## GaAlP2(11-20) slab (P3m1), 5.7 Å thick
DFT (PBE) results
E_vac − E_CBM: 4.6 eV

## InGa4As5 (Imm2), (100) surface, 8.3 Å film
WC results
E_vac − E_CBM: 3.8 eV

## Bi3SbTe6 (Pm), 2D slab, N = 2 layers
PBE+D3(BJ) results
remark: doubtful
E_vac − E_CBM: 4.4 eV

## MgHgSeTe(11-20) slab (R3m), 6.7 Å thick
DFT (PBEsol) results
E_vac − E_CBM: 4.0 eV

## Al2PAs (R3m), (11-20) surface, 6.0 Å film
HSE03 results
E_vac − E_CBM: 5.0 eV

## Mg2Hg2S3Se(11-20) slab (R3m), 10.5 Å thick
DFT (r2SCAN) results
E_vac − E_CBM: 4.4 eV

## BP (P63/mmc), 2D slab, N = 2 layers
rev-vdW-DF2 results
E_vac − E_CBM: 4.9 eV

## Al2Cl5F, 2D slab
DFT (LDA) results
remark: doubtful
E_vac − E_CBM: 2.4 eV

## CdSiAs2(11-20) slab (R3m), 8.2 Å thick
PBE+D3(BJ) results
E_vac − E_CBM: 4.4 eV
observed: CdSiAs2 (chalcopyrite, I-42d): electron affinity 3.85 eV

## InAlP2(11-20) slab (P3m1), 4.0 Å thick
DFT (PBEsol) results
E_vac − E_CBM: 3.8 eV

## CdF2, 2D slab
revPBE+D3(BJ) results
E_vac − E_CBM: 4.7 eV

## Ga2NAs, (11-20) surface slab, slab thickness of about 7 Å, indexed in the ordered cell, As atoms nearest the surface replaced with Sb
r²SCAN+rVV10 results
E_vac − E_CBM: 4.1 eV